{"compound": "amorphous Zr2Al2O7", "system": "reaction Al-O + H2O → Al-OH + H-O of one molecule with one Al-O bond, at one 1.79 Å bond picked for a low product, with the attacked Al bonded to 4 O, and the leaving O to 2 Al and 1 Zr at angles of 112° and 135° to the bond, in the product", "method": "r2SCAN+rVV10", "remark": "a learned potential made the glass; other bonds change too; the molecule falls apart with no barrier; the attacked bond doesn't fully break", "net Bader charge of the aluminum atom under attack [e]": 2.51, "Bader charge of the leaving oxygen [e]": -1.50, "Bader charge of the molecule-derived O [e]": -1.38, "net Bader charge on the transferring H [e]": 0.64}
{"compound": "amorphous Al2O3", "system": "reaction Al-O + NH3 → Al-NH2 + H-O of one molecule with one Al-O bond, at one 1.77 Å bond picked as typical, with the attacked Al bonded to 4 O, and the leaving O to 3 Al at angles of 115° and 118° to the bond, with the molecule beside it, before it reacts", "method": "r2SCAN+rVV10", "remark": "a learned potential made the glass; other bonds change too", "net Bader charge of the aluminum atom under attack [e]": 2.49, "Bader charge of the leaving oxygen [e]": -1.65, "Bader charge of the molecule-derived N [e]": -1.42, "net Bader charge on the transferring H [e]": 0.48}
{"compound": "AlN glass", "system": "reaction Al-N + H2 → Al-H + H-N of one molecule with one Al-N bond, at one 1.9 Å bond picked as typical, with the attacked Al bonded to 4 N, and the leaving N to 4 Al at angles of 112°, 116° and 121° to the bond, at the transition state", "method": "r2SCAN+rVV10", "remark": "a learned potential made the glass; the attacked bond doesn't fully break", "net Bader charge of the aluminum atom under attack [e]": 2.42, "Bader charge of the leaving nitrogen [e]": -2.08, "QTAIM charge of the molecule's attacking H atom [e]": -0.50, "net Bader charge on the transferring H [e]": 0.13}